First-principles data

Formula  Symmetry  System  Functional  Result
Cs3CuO3  P-1  -  DFT-r2SCAN  cell volume per atom 22.8 Å³/atom
Ra2HgBr6 (radium mercury bromide)  Fm-3m  -  r²SCAN+rVV10  E_form -1.76 eV per atom
K2AgV2F14  P21  -  r²SCAN+U+rVV10  cell volume per atom 14.3 Å³/atom
CeGdNi2  Amm2  -  DFT-r2SCAN  bulk modulus 67 GPa
CsCoFeO4 (cesium cobalt iron oxide)  P312  -  DFT-r2SCAN  cell volume per atom 18.1 Å³/atom
NaV2Br6 (sodium vanadium bromide)  Fdd2  transition: Curie  PBE+U linear response, Monte Carlo  Curie temperature from linear response 48 K
sodium triborate  C2/c  -  r²SCAN+rVV10  calculated minimum direct band gap 5.94 eV
Li2Ca4Si2O  I4/mmm  -  DFT-r2SCAN  bulk modulus 55 GPa